Task: estimate the r2SCAN + T-matrix and Boltzmann transport result for arsenic incorporated on the phosphorus sublattice in cubic boron monophosphide (with 1 × 10²⁰ cm⁻³ of charge-neutral defects) (remark: this method missed its lab check).
Answer: average phonon-defect scattering rate at 1.5 THz due to the mass difference only 0.075 ns⁻¹, average phonon-defect scattering rate at 2 THz due to the mass difference only 0.26 ns⁻¹, average phonon-defect scattering rate at 3 THz due to the mass difference only 1.7 ns⁻¹, average phonon-defect scattering rate at 4 THz due to the mass difference only 8.6 ns⁻¹, average phonon-defect scattering rate at 6 THz due to the mass difference only 170 ns⁻¹ and average phonon-defect scattering rate at 8 THz due to the mass difference only 85 ns⁻¹

Task: estimate the HSE result for copper incorporated on the silicon sublattice in zinc-blende SiGe (F-43m) (chemically ordered alloy, most stable configuration at every charge state) (remark: the spin is unsure; not checked against measurements).
Answer: charge-state transition level (−1/−2) referenced to the VBM 0.71 eV, ∂(ε(-1/-2) − E_VBM)/∂P 10 meV/GPa and pressure coefficient of EC − ε(-1/-2) -27 meV/GPa

Q: What does GGA-PBEsol give for Si in place of Mo in the Mo(110)/SiO2 (amorphous)/Mo(110) heterostructure with a surplus of 1.8 O per nm² (electrode surface layer at interface 1, local coordination 6×Mo + 2×O, areal concentration 8.9×10¹³ cm⁻²) (remark: one site in one model; includes another atom's leaving its site; includes a wider rearrangement of the stack; not checked against measurements)?
A: The formation energy at the electrode's Fermi level (against Si and bcc Mo) is -1.36 eV.

Q: What does r2SCAN+rVV10 give for a rutile cell of 8 TiO2 formula units in which 1 Al and 1 P occupy Ti sites (energetically preferred among sampled configurations, mechanically free, P1 structure) (remark: not checked against measurements)?
A: The effective co-ordination number of phosphorus is 4, the maximum P displacement from the ideal position is 0.65 Å, the mean bond distance around Al is 1.913 Å, the smallest nearest-neighbor distance around Al is 1.854 Å, the effective co-ordination number of aluminum is 5.9 and the maximum Al displacement from the ideal position is 0.06 Å.

Q: What does ωB97M-V//ωB97X-D3(BJ) give for gaseous MoOCl(NEtMe) (name: chloro(ethylmethylamido)oxomolybdenum) (remark: a ground state's spin is unsure)?
A: The ground-state 2S + 1 value is 3.

Q: What does r2SCAN+rVV10//rev-vdW-DF2 give for CH3N(CH3)CH2C(CH3)O(ads) on NiAl(110) with Al/Ni termination (remark: the same calculation in rev-vdW-DF2 missed its lab check)?
A: The adsorption energy ΔE_ads (exothermic negative) is -1.77 eV and the formation energy with CH4(g), H2O(g), NH3(g) and H2(g) as reference species is 4.34 eV.

Task: estimate the r2SCAN with semicore states result for an O atom (bonded to 2 Ga and 2 Zn at 1.85 to 2.43 Å) in amorphous In-Ga-Zn-O (In:Ga:Zn = 1:3:6) (melt-quench model no. 4, without defects) (remark: such values missed their lab check; a learned potential made the glass).
Answer: ¹⁷O QCC (C_Q) 3.54 MHz

Q: What does B3LYP-D4/C-PCM give for the intermediate in the aqueous cleavage of the Si-Si bond of Si(OH)3-SiH3 (a cluster model of silicon) by OH⁻ (4 further explicit waters, etchant at 1 mol/L, associative path; at this point: adduct)?
A: The Si–Si distance to the leaving group is 2.367 Å.

Q: What does ωB97M-V//ωB97X-D3(BJ) give for the gas-phase dipolar dissociation e⁻ + AuS → Au⁺ + S⁻ + e⁻ (remark: not checked against measurements; unsure, as CCSD(T) disagrees; includes a large, rough spin-orbit shift)?
A: The 0 K thermochemical threshold energy is 9.43 eV.

Q: What does ωB97X-D3(BJ) give for the encounter complex for gas-phase conversion of RhCl(CO)2 and BH3 into RhH(CO)2 and BH2Cl by ligand exchange (singlet spin state)?
A: The Rh–Cl distance (bond broken in the reaction) is 2.30 Å, the Mayer bond order of the Rh–Cl bond broken in the reaction is 0.94, the B–H distance (bond broken in the reaction) is 1.44 Å, the Mayer bond order of the B–H bond broken in the reaction is 0.45, the r(Rh–H) for the bond made in the reaction is 1.65 Å and the Rh-H Mayer bond order (bond formed by the reaction) is 0.54.

Q: What does r²SCAN give for a Zn atom (neighbours O at 1.90, 2.05 and 2.07 Å; H at 1.74 Å; nearest metal Zn at 2.83 Å; 1.74 Å from the defect) at an O vacancy holding one H (charge 0; as H on metal; the missing O was bonded to 1 In, 1 Ga and 1 Zn; nearest metals Ga at 1.9 Å, In at 2.0 Å, Zn at 2.3 Å, In at 2.8 Å and Ga at 3.0 Å) in amorphous In-Ga-Zn oxide (In:Ga:Zn = 3:2:1) (remark: a learned potential made the glass; it may ionize in a larger cell; this form is never the stable one in HSE06)?
A: The atomic s spin population ρs in the PAW sphere is 0.008 electrons, the np↑ − np↓ within the atomic PAW sphere is 0.008 electrons and the nd↑ − nd↓ in the atom's PAW sphere is 0.003 electrons.

Task: estimate the optB88-vdW//rev-vdW-DF2 result for the decomposition of adsorbed Si(CH3)3(OC(CH3)(CHC(CH3)(O))) to adsorbed acetylacetonate and adsorbed Si(CH3)3 on Ru(0001) (acac: acetylacetonate) (remark: the same calculation in rev-vdW-DF2 missed its lab check).
Answer: forward activation barrier from the adsorbed reactant 1.14 eV and apparent activation energy relative to the gas-phase reactant -1.41 eV

Task: estimate the r²SCAN result for the Lomer edge dislocation in cubic germanium (Fd-3m) (Burgers vector 1/2⟨110⟩, line along ⟨110⟩, glide plane (001), core structure: 5/7 ring, dipole array with cores 20 Å apart) (remark: not checked against measurements; the cell has little or no gap, so it may not be converged; the crystal between the cell's cores is strongly sheared).
Answer: E_core + Eel per unit length of dislocation 0.974 eV/Å

Q: What does r2SCAN+rVV10 on r2SCAN geometries give for an extra La atom in amorphous silicon oxycarbide with 9% C and no H (charge +1, Fermi level at mid-gap, mean over cells' lowest sites) (remark: not checked against measurements; the glass is a bond-switching model)?
A: The E_sol (ref. bulk La) is -2.26 eV and the solution energy (atomic La reference) is -6.48 eV.

Task: estimate the RPBE result for SiC (F-43m) (in shear on (111) along [11-2], other stresses relaxed) (remark: the same calculation in r2SCAN missed its lab check; another distortion may set in much earlier).
Answer: theoretical shear strength at the first true-stress peak 27.9 GPa

Q: What does ωB97X-D3(BJ) give for gaseous TaCl5(NH3)⁺ (doublet, cation of: amminepentachlorotantalum)?
A: The Hirshfeld charge of the tantalum atom is 0.60 e, the least positive chlorine partial atomic charge (Hirshfeld) is -0.02 e, the highest net charge on an individual chlorine atom from Hirshfeld population analysis is 0.06 e, the Hirshfeld charge of the ammine ligand is 0.32 e, the Hirshfeld spin population on the Ta atom is 0.01 and the minimum stockholder (Hirshfeld) spin population at an individual Cl atom is 0.00.

Q: What does optB88-vdW on rev-vdW-DF2 geometries give for an ordered monolayer of the phosphonic acid C6H7O3P (R-PO(OH)2 → RPO3H* + ½ H2, R = phenyl) on bare (110)-oriented tungsten surface (3.54 molecules/nm², 1 per cell) (remark: not checked against measurements; noisy by about 0.05 eV)?
A: The φ (uncoated substrate) is 5.06 eV.

Q: What does r²SCAN give for F (interstitial) at the CoSi2(111)∥Ru(0001) coincidence interface (CoSi2 termination: Si) (one impurity atom per 0.86 nm², near-coincidence match of 7:13 surface cells, in-plane rotation 5.2°, misfit accommodated by straining the ruthenium 2% and 2%) (remark: not checked against measurements; an idealized interface, with no sites tried inside the Ru; the conductor would break within itself first)?
A: The free-surface segregation energy from an interstitial site in bulk CoSi2 (negative if bound) (solute on the Ru fracture surface) is -3.79 eV.

Q: What does HSE06+D3(BJ)//r2SCAN+rVV10 give for Mo2/H-Si(110), with one H on every top Si atom (best structure found, including reacted configurations) (remark: the same calculation in r2SCAN+rVV10 missed its lab check; it reacts with the surface, and a lower structure may well be missing)?
A: The energy gain per atom on clustering of isolated adatoms (positive if clustering is favorable) is 0.33 eV and the average binding energy per atom of the supported cluster, free-atom reference (positive = bound) is 3.30 eV.

Q: What does rev-vdW-DF2//r2SCAN+rVV10 give for the reaction HfCp2Cl2 → Hf(C5H5)2Cl* + Cl* (HfCp2Cl2 = dichlorobis(cyclopentadienyl)hafnium) on amorphous WO3 with 4.1 OH per nm² (a model of tungsten's native oxide) (1.46 nm² cell) (remark: not checked against measurements; one patch of a glass that a learned potential made)?
A: The final-state energy with products adsorbed, relative to reactants at infinite separation is -0.80 eV.

Q: What does r2SCAN-D4//ωB97X-D3(BJ) give for the gas-phase reaction Hf(CH3)2Cp2 + cyclo[CH2SiH2CH2SiH2] → Hf(CH2SiH2CH2SiH2CH3)(CH3)Cp2 (second reactant: a molecular model of a carbosilane ring of two Si; surface modeled: a low-k organosilicate) (remark: not checked against measurements; another of the model's groups binds in the highest saddle, which may lie too low)?
A: The H(TS) − H(separated reactants) at 298 K on the singlet (S = 0) surface is 154.7 kJ mol⁻¹.

Q: What does ωB97M-V//ωB97X-D3(BJ) give for the gas-phase dissociation InMe2(OPh) → InMe(OPh) + CH3 (remark: not checked against measurements)?
A: The BDE(0 K) is 2.73 eV.

Task: estimate the RPBE ΔSCF on r2SCAN+rVV10 geometries result for a C atom (bonded to 3 H and N; one of 8 alike) of intact adsorbed Sn(NMe2)4 on bare Rh(111) (coverage 1.01 per nm²) (remark: not checked against measurements; partly dissociated, with a bond stretched by over 18%; at best metastable, as a reacted form is lower; the hole is probably overscreened in this small cell; a charge-transfer final state, so the main line may lie higher).
Answer: vacuum-referenced C 1s binding-energy shift (using the adsorbate-free surface work function) relative to C bonded to 3 H and N in gaseous Sn(NMe2)4 -0.74 eV

Q: What does r2SCAN+rVV10 give for a free-standing rutile (P42/mnm) SnO2(101) slab with 6 cation layers (HF coverage of 3 per 27 Å² on each side) (remark: not checked against measurements)?
A: The surface stress component parallel to the 4.75 Å lattice vector (positive = tensile) is -0.70 N/m, the surface stress τ transverse to the 4.75 Å unit-cell edge (τ > 0 tensile) is -0.75 N/m and the shear surface stress along the 4.75 Å cell edge (absolute value) is 0.00 N/m.

Q: What does r2SCAN+rVV10 give for one He atom in amorphous SiO2 with one OH group to six Si (modelled as Si36O75H6) (at one cell's bottleneck, in a ring of 7 Si and 7 O atoms, centred 2.19 Å from the nearest atom of the undisturbed glass, closest contact He to O 2.42 Å) (remark: not checked against measurements; the glass is a bond-switching model)?
A: The permeation barrier (highest point on the lowest-barrier path through the glass, relative to the free gas) is 0.16 eV, the bottleneck energy of the easiest diffusion path through the glass, relative to the most stable site is 0.20 eV and the ZPVE contribution to the permeation energy barrier is 0.04 eV.

Q: What does rev-vdW-DF2 give for solid Cu(C5H2F7N2)2 (C5H2F7N2 has SMILES N=C(C(F)=C([NH-])C(F)(F)F)C(F)(F)F) (crystalline molecular solid, P21/c symmetry, primitive-cell Z = 2) (remark: this method missed its lab check on differences between like compounds)?
A: The vibrational zero-point energy of the vapour relative to the solid is -2.9 kJ mol⁻¹.

Task: estimate the rev-vdW-DF2 result for Cu in place of one Si atom 5.4 Å below the Sc-terminated ScSi(010) surface (axes c < a < b) (remark: this method missed its lab check on pure metals; run without spin, though it may be magnetic).
Answer: substitution energy of Cu for Si relative to bulk Cu and bulk Si 1.28 eV

Task: estimate the PBEsol on HSE06 geometries result for Ga on As's site in zinc-blende GaAs (F-43m) (charge +1, spin 3/2, about Td symmetry, nucleus: Ga with 3 As at 2.44 Å and 1 Ga at 2.56 Å, 2.56 Å from the atom with the most spin, mean of 4 alike) (remark: the ground state is unsure; the isotropic part lacks core polarization).
Answer: ⁶⁹Ga isotropic hyperfine coupling 67.0 MHz and dipolar hyperfine coupling T(⁶⁹Ga) (A∥ = A_iso + 2T) 16.4 MHz

Q: What does r2SCAN ΔSCF on r2SCAN+rVV10 geometries give for a surface Ti atom (bonded to 5 N, and to N of the adsorbate; 0.2 Å above the adsorbate-free surface's top heavy atom) beside intact adsorbed NO on clean TiN(100) surface (at a coverage of 0.86/nm²) (remark: its lab check passed, but had no case like this; its calibration, in a metal, may not carry over)?
A: The binding energy Eb of the titanium 2p3/2 level with respect to the Fermi energy after calibration to one experimental line is 454.63 eV.

Task: estimate the rev-vdW-DF2 result for subsurface interstitial H under the Si-terminated MnP-type RhSi(011) surface (axes b < a < c, 1.3 H atoms/nm², most stable site up to 2.15 Å deep) (remark: this method missed its lab check on pure metals).
Answer: E_abs(H) vs. ½ H2(g) (exothermic if < 0) 0.56 eV and ΔE relative to on-surface H 0.85 eV

Task: estimate the B2GP-PLYP-D3(BJ)//ωB97X-D3(BJ) result for the ion-pair process e⁻ + IrH(CO) → [IrH]⁻ + [CO]⁺ + e⁻ (gas phase) (remark: not checked against measurements; spin-contaminated).
Answer: 0 K thermochemical threshold energy 15.53 eV

Q: What does ωB97M-V//ωB97X-D3(BJ) give for the gas-phase EI fragmentation pathway SnCl3(OCH2CF3) + e⁻ → [SnCl3]⁺ + OCH2CF3 + 2e⁻ (remark: not checked against measurements)?
A: The 0 K thermochemical threshold energy is 11.81 eV.